PET-MAD-S 1.6 (machine-learned potential) run on PtCu3Al4 [P4/mmm], -1.5% equibiaxial strain in (001) finished: strain energy = 1.550 meV per atom, mean in-plane stress (negative in compression) = -1.116 GPa
r²SCAN run on MoSTe, isolated sheet, +2% in-plane biaxial strain finished: strain energy = 10.16 meV per atom, mean in-plane stress (σ_xx + σ_yy)/2 (negative in compression) = 2.509 N/m
rigid-ion Morse (force field) run on Mg6ZnO7 [R-3m], -1.6% uniaxial strain along [0001] finished: strain energy = 2.015 meV per atom, tension-positive uniaxial stress = -4.217 GPa
MACE-MPA-0 (machine-learned potential) run on ZrTi3Si2Ge2 [Pm], +1.6% biaxial strain in the (010) plane, other dimensions held finished: strain energy = 8.352 meV per atom, mean in-plane stress (negative in compression) = 4.947 GPa
PET-OMat-S (machine-learned potential) run on FeAu7 [I4/mmm], ε = +2% along [110], all other strain components zero finished: strain energy = 2.998 meV per atom, tension-positive uniaxial stress = 2.689 GPa
EAM (force field) run on FePtPdNi [Pmmm], ε = +2% along [001], all other strain components zero finished: strain energy = 4.049 meV per atom, tension-positive uniaxial stress = 4.972 GPa
MACE-MPA-0 (machine-learned potential) run on Sr2PdO3 [Immm], -1.5% equibiaxial strain in (100) finished: strain energy = 5.631 meV per atom, mean in-plane stress (negative in compression) = -3.924 GPa
GGA-PBEsol run on SnGeO4 [P21/c], under biaxial strain of +1% in the (001) plane, other dimensions fixed finished: strain energy = 2.539 meV per atom, mean in-plane stress (negative in compression) = 4.230 GPa
PET-MAD-S 1.6 (machine-learned potential) run on Cr3Si-type Nb3Sb, +1% uniaxial deformation along [110] finished: strain energy = 1.125 meV per atom, tension-positive uniaxial stress = 1.928 GPa
GFN1-xTB (tight binding) run on 2H graphite (carbon), -0.5% equibiaxial strain in (0001) finished: strain energy = 2.034 meV per atom, mean in-plane stress (negative in compression) = -7.711 GPa
PET-OMat-S (machine-learned potential) run on Ti3Mo3Al2C4 [P3m1], -2% equibiaxial strain in (10-10) finished: strain energy = 12.28 meV per atom, mean in-plane stress (negative in compression) = -8.242 GPa
r²SCAN run on InGa3As2Sb2 [Amm2], +1.5% equibiaxial strain in (010) finished: strain energy = 4.130 meV per atom, mean in-plane stress (negative in compression) = 1.699 GPa
Stillinger-Weber (force field) run on CdZn4S4Se [R3m], +4.5% shear, axes [1-100] and [0001] finished: strain energy = 3.674 meV per atom, stress in shear = 1.266 GPa
r²SCAN run on hafnium titanate [I-4m2], +0.8% equibiaxial strain in (001) finished: strain energy = 1.454 meV per atom, mean in-plane stress (negative in compression) = 2.365 GPa
DFT-LDA run on Cd2Zn3S3Se2 [R3m], +1.5% uniaxial deformation along [0001] finished: strain energy = 1.518 meV per atom, tension-positive uniaxial stress = 1.459 GPa
SevenNet-0 (machine-learned potential) run on TaNbV2O10 [Pm], +3.38% shear strain between [010] and [100] finished: strain energy = 1.892 meV per atom, stress in shear = 1.372 GPa